Computed values

4H-SiC/a-Si0.6Zn0.4O1.6 interface; r²SCAN (remark: a learned potential made the glass); volumetric mass density of the gate dielectric: 3.03 g/cm³; ε_inf (insulator): 2.44
4H-SiC/a-La0.9Ca0.1O1.45 interface; r²SCAN (remark: a learned potential made the glass); volumetric mass density of the gate dielectric: 5.60 g/cm³; ε_inf (insulator): 4.00
amorphous Al0.5Ga0.5O1.09N0.27 on GaN; r²SCAN (remark: a learned potential made the glass); volumetric mass density of the gate dielectric: 3.87 g/cm³; ε_inf (insulator): 3.26
amorphous Mg0.7Al0.3O1.15 on 4H-SiC; r²SCAN (remark: a learned potential made the glass); volumetric mass density of the gate dielectric: 2.89 g/cm³; ε_inf (insulator): 2.76
4H-SiC/a-Sc2O3 interface; r²SCAN (remark: a learned potential made the glass); volumetric mass density of the gate dielectric: 3.46 g/cm³; ε_inf (insulator): 4.00
GaN/a-Al0.6Sc0.4O1.5 interface; r²SCAN (remark: a learned potential made the glass); volumetric mass density of the gate dielectric: 3.15 g/cm³; ε_inf (insulator): 3.18
GaN/a-Pr0.8Al0.2O1.5 interface; r²SCAN (remark: a learned potential made the glass); volumetric mass density of the gate dielectric: 5.82 g/cm³; ε_inf (insulator): 3.88
amorphous Si0.8Al0.2O0.76N0.76 on 4H-SiC; r²SCAN (remark: a learned potential made the glass); volumetric mass density of the gate dielectric: 2.58 g/cm³; ε_inf (insulator): 2.96